Crystal & System & Functional & Remark & Reaction energy for La doping that consumes hexagonal La₂O₃ and yields monoclinic HfO₂ [eV per La] & Doping-induced change in the vacuum-level step (face with the higher undoped vacuum level minus face with the lower) [eV] \\
\hline
a free-standing (001) film of 6 cation layers cut from monoclinic (P21/c) Hf0.5Zr0.5O2 & Hf and Zr in alternate planes, 2×1 cell, bare, doped with 2 La for Hf and 1 O vacancy per 53 Å² cell, dopants in the outermost cation layer at the face with the lower vacuum level before doping & r²SCAN+rVV10 & not checked against measurements; includes a lasting rearrangement of the host & -0.849 & 1.66 \\